[PBEsol ΔSCF on HSE06 geometries] SiO2 on (110) silicon, Si atom (bonded to 4 Si at 2.37 to 2.54 Å; 1.4 Å from the defect's centre; 0.3 Å into the Si from the interface) at an O vacancy (charge 0; 0.9 Å into the amorphous SiO2 from the interface) in a stack (remark: atoms' shifts narrowly missed their lab check; one small model of the interface; the frozen core made Si's shifts 12% too large in test molecules): Si 2p BE shift (zero at the mean line inside defect-free Si) = 0.35 eV, initial-state (IS) core-level shift ΔEIS of Si 2p, with the mean binding energy inside the defect-free silicon taken as zero = 0.29 eV, Si 2p final-state shift, referenced to the mean peak position in the interior of the pristine Si = 0.06 eV